Calculated properties

According to MACE-MPA-0 (machine-learned potential), intermetallic PdAuSn8 (C222, #21) (-0.75% equibiaxial strain in (001)) has a strain energy of 0.719 meV/atom and an average in-plane stress (tensile positive) of -0.608 GPa. At the SevenNet-l3i5 (machine-learned potential) level, ordered InGa0.5Al0.5O3 (R3, #146) (+1.2% equibiaxial strain in (0001)) shows a strain energy of 3.797 meV/atom and an average in-plane stress (tensile positive) of 4.449 GPa. According to DFT (r2SCAN), TaNb2P3 (Fdd2) (+4.5% shear strain between [010] and [001]) has a strain energy of 11.45 meV/atom and a τ of 5.201 GPa. According to PET-OMat-S (machine-learned potential), RhCo (P-6m2) (+3% biaxial strain in the (0001) plane) has a strain energy of 23.02 meV/atom and an average in-plane stress (tensile positive) of 9.163 GPa. At the PET-MAD-S 1.6 (machine-learned potential) level, La2VMoN4 (P-6m2) (+3% biaxial strain in the (0001) plane) shows a strain energy of 20.28 meV/atom and an average in-plane stress (tensile positive) of 8.168 GPa. At the MACE-MPA-0 (machine-learned potential) level, RuNbO4 (Cmmm) (+1.6% uniaxial strain along [100], other dimensions held) shows a strain energy of 3.188 meV/atom and an applied uniaxial stress (σ > 0 for tension) of 5.379 GPa. At the PET-OMat-S (machine-learned potential) level, Ti8CN7 (Cmmm, #65) (+2% equibiaxial strain in (001)) shows a strain energy of 13.05 meV/atom and an average in-plane stress (tensile positive) of 10.29 GPa. According to r2SCAN+SOC, a free-standing 2D crystal of gallium(II) sulfide (GaS) (+3.6% equibiaxial in-plane strain) has a strain energy of 23.83 meV/atom and a mean normal membrane stress (tension positive) of 3.485 N/m.